First-principles data

r²SCAN+rVV10//rev-vdW-DF2 gives the reaction CCHCHC* → CHCHC* + C* on Mo/Si-terminated tetragonal MoSi2(110) (remark: not checked against measurements) a ΔE<sub>rxn</sub> (species adsorbed separately) of -0.02 eV.

PBEsol on HSE06 geometries predicts that a Mn dopant on a Hf site in m-HfO<sub>2</sub> (charge +1, spin 2, about C1 symmetry, nucleus: O with 1 Mn at 1.84 Å and 2 Hf at 2.09 to 2.15 Å, 1.84 Å from the atom with the most spin) (remark: the ground state is unsure) has a ¹⁷O Fermi contact term of 0.34 MHz, an anisotropic part b of the ¹⁷O hyperfine interaction (A∥ = a<sub>iso</sub> + 2b) of 3.11 MHz, a quadrupolar coupling constant χ of oxygen-17 of -3.97 MHz and a spin density integrated over the atom's Voronoi cell of 0.079 electrons.

rev-vdW-DF2//r²SCAN+rVV10 predicts that the ligand transfer F* + AlCl(CH3)2 → CH3* + AlFCl(CH3), which hands CH3 to a top Zr atom (originally bonded to 6 F) on β-ZrF<sub>4</sub>(100) surface (lateral cell area of 1.54 nm²) (remark: not checked against measurements) has an adsorption energy before reaction (negative if bound) of -1.46 eV, an energy of the separated products relative to the separated reactants of 0.46 eV, a ΔE<sub>rxn</sub> (separated reactants → adsorbed products, before desorption) of -1.11 eV and a desorption energy of the product molecule of 1.57 eV.

DFT (r2SCAN) gives Al on Y's site next to interstitial H in cubic Y2O3 (space group Ia-3) (charge +1, C1 symmetry, atom: the defect's H, with 1 O and 2 Y as neighbours) (remark: the structure may be metastable in r2SCAN) a highest single-atom vibrational wavenumber with all other atoms frozen of 3186 1/cm, a middle principal Einstein frequency of the atom with the rest of the lattice held fixed of 994 1/cm and an Einstein wavenumber along the softest principal axis (all other atoms fixed) of 788 1/cm.